First-principles data

With r2SCAN+rVV10, we obtain for tetragonal (P42/nmc) Hf0.5Zr0.5O2 with Sc on 3.12% of the cation sites and H on 1.56% of the anion sites (stress-free, one quasi-random Zr16Hf15ScO63H cell) a CN_eff(O) of 3.3, an average bond length of O of 2.147 Å, a CN_eff(H) of 2.6 and an average bond length of H of 2.120 Å. Calculations on tetragonal (P42/nmc) Hf0.5Zr0.5O2:Zn with Zn at a cation-site fraction of 3.12% and compensating V_O at an O-site fraction of 1.56% (clamped to the polar phase's (111) plane at +2% biaxial strain, in its own lowest orientation, one quasi-random Zr16Hf15ZnO63 cell) with r2SCAN+rVV10 (remark: the tetragonal cell is distorted, and is tetragonal only on average) yield a CN_eff(O) of 3.2 and an average bond length of O of 2.133 Å. With r2SCAN+rVV10, we obtain for cubic rocksalt (B1) Zn0.67Mg0.33O doped with aluminum on 4.17% of the cation sites, charge-balanced by vacancies on 2.08% of the cation sites (stress-free, one quasi-random Zn29Mg16Al2O48 cell) a CN_eff(O) of 5.8 and an average bond length of O of 2.101 Å. With r2SCAN+rVV10, we obtain for antipolar orthorhombic Pbca Hf0.5Zr0.5O2 with a lutetium cation fraction of 6.25% and a compensating oxygen-vacancy concentration of 1.56% of O sites (clamped to the polar phase's (111) plane at 0% biaxial strain, in its own lowest orientation, one quasi-random Hf15Zr15Lu2O63 cell) a CN_eff(O) of 3.4 and an average bond length of O of 2.142 Å. With r2SCAN+rVV10, we obtain for sphalerite-type Zn0.67Mg0.33O with Sc occupying 4.17% of the cation sublattice and compensating vacancies occupying 2.08% of it (stress-free, one quasi-random Zn29Mg16Sc2O48 cell) a CN_eff(O) of 3.9 and an average bond length of O of 1.967 Å. With r2SCAN+rVV10, we obtain for polar orthorhombic (Pca21) HfO2 with La on 6.25% of the cation sites and Ta on 6.25% of the cation sites (clamped to the polar phase's (001) plane at -2% biaxial strain, in its own lowest orientation, one quasi-random Hf28La2Ta2O64 cell) a CN_eff(O) of 3.3 and an average bond length of O of 2.128 Å. Calculations on barium-doped Hf0.5Zr0.5O2 in the polar Pca2_1 phase, Ba on 6.25% of cation sites with compensating V_O on 3.12% of O sites (clamped to the polar phase's (001) plane at -2% biaxial strain, in its own lowest orientation, one quasi-random Hf15Zr15Ba2O62 cell) with r2SCAN+rVV10 yield a CN_eff(O) of 3.2 and an average bond length of O of 2.131 Å. Calculations on polar orthorhombic (Pca21) HfO2 with Sc on 12.5% of the cation sites and W on 6.25% of the cation sites (stress-free, one quasi-random Hf26Sc4W2O64 cell) with r2SCAN+rVV10 yield a CN_eff(O) of 3.3 and an average bond length of O of 2.108 Å. With r2SCAN+rVV10, we obtain for antipolar orthorhombic Pbca Hf0.5Zr0.5O2 with a gadolinium cation fraction of 12.5% and a compensating oxygen-vacancy concentration of 3.12% of O sites (clamped to the polar phase's (111) plane at 0% biaxial strain, in its own lowest orientation, one quasi-random Hf14Zr14Gd4O62 cell) a CN_eff(O) of 3.4 and an average bond length of O of 2.145 Å.